CsGeBr3 in Pmc21 by r2SCAN+rVV10 with independent particles and r2SCAN+rVV10's gap → high-frequency dielectric constant ε$_∞$ in the independent-particle approximation 5.90, difference in optical absorption threshold between polarizations 0.27 eV
GeNb2O6 in Cc by r2SCAN with independent particles and HSE06's gap → high-frequency dielectric constant ε$_∞$ in the independent-particle approximation 5.62, difference in optical absorption threshold between polarizations 0.18 eV, theoretical maximum solar cell efficiency for a film 500 nm thick 7.6 %, absorption coefficient at 589 nm 0.00 per μm